[GFN1-xTB (tight binding)] SnGe11 [R3], point defect Ge_Sn×, cell size N_atoms = 48: density of states N(E) averaged over approximately EF ± 0.4 eV = 0.101 states/eV per atom
[vdW-DF-cx] Sr2PtZn3Ga4 [C222], point defect Al_Zn (5-fold site), 1 out of 9 (remark: doubtful: it includes the strain energy of another functional's geometry): substitution energy E_sub = 0.1 eV